Crystal  Symmetry  System  Theory  Result
TaWNb2Si4P4  I4mm  -  r2SCAN+SOC  density of states within about 0.4 eV of the Fermi energy 0.216 states/eV per atom
AgAuPd(100) slab  C2, monoclinic  4.6 Å thick film  r²SCAN  theoretical energy gap 0.00 eV
ZnPtRhSc(110) slab  F-43m, cubic  8.8 Å thick film  vdW-DF2  density of states within about 0.2 eV of the Fermi energy 0.433 states/eV per atom
Mg4In2N  I41/amd  (110) surface, 6.2 Å film  HISS  workfunction 3.82 eV